First-principles data

We ran rev-vdW-DF2 on the C(CH2CH3)CH2CH2CH2CHCH ring adsorbed on Mo(110) and found that its shortest bond from adsorbate C to surface Mo is 2.16 Å, its shortest bond from adsorbate H to surface Mo is 1.97 Å, its longest C-C bond length within the adsorbate is 1.53 Å and its C-H bond length within the adsorbate is 1.17 Å.